DFT results

r²SCAN gives Co3Rh2PtNi2 (Cm) an average volume per atom of 12.3 Å^3/atom.
PBEsol+D3(BJ) predicts that orthorhombic Zn4HgS4Se (#44) has a directionally averaged hole effective mass (harmonic mean) of 0.314 m_e.
r²SCAN gives triclinic BiBaSe3 (#2) an a of 5.846 Å, a lattice parameter b of 8.150 Å and a c of 8.352 Å.
r²SCAN predicts that the (100) surface of Sr2FeReO6 (I4/m) (5.5 Å film) has a surface energy per unit area of 1.10 J m-2.
HSE06 gives S substituting for F (site 1 of 2) in Cd4OF6 (P42/nmc) (1 in 24) a ΔE_sub of 5.39 eV.
HSE06 gives selenium on the fluorine site in hexagonal lanthanum sulfofluoride (#187) (1 in 18) (remark: doubtful: it includes the strain energy of another functional's geometry) a ΔE_sub of 7.51 eV.
HSE06 predicts that iron on the manganese site in orthorhombic Sn4MnMg (#69) (1 in 4) (remark: doubtful: it includes the strain energy of another functional's geometry) has a ΔE_sub of 0.41 eV.
HSEsol+SOC predicts that the (100) surface of LaIrSbO (P4/nmm) (6.3 Å film) has a work function of 3.58 eV.
optPBE-vdW gives cubic HfCdF6(001) surface (#225) (4.2 Å film) an ionization potential of 9.34 eV.
PBEsol predicts that tin on the indium site in tetragonal In2PdRh (#123) (1 in 16) has a near-Fermi-level density of states (DOS, window half-width ≈ 0.4 eV) of 0.470 states/eV per atom.
MACE-MPA-0 (machine-learned potential) predicts that orthorhombic BiAlO4(100) surface (#65) (13.0 Å film) has a surface energy per unit area of 1.00 J m-2.
PBEsol gives neutral thallium on the rubidium site in cubic TlNaRb2F6 (#225) (40-atom cell, from the pure elements) a formation enthalpy of 2.34 eV.
BLYP predicts that monoclinic VZrS4(010) surface (#7) (6.0 Å film) (remark: doubtful: it includes the strain energy of another functional's geometry) has a surface energy per unit area of -0.05 J m-2.
HSE06 predicts that the (010) surface of MgHg4STe4 (Imm2) (9.1 Å film) has a theoretical smallest valence-to-conduction band gap at the same k-point of 1.486 eV.
PBEsol gives tetragonal ZnPt4Co (#123) a magnetization M of 0.43 μ_B/atom.
r²SCAN predicts that tetragonal BiIn2Ti5(100) surface (#139) (10.4 Å film) has a theoretical band gap of 0.00 eV.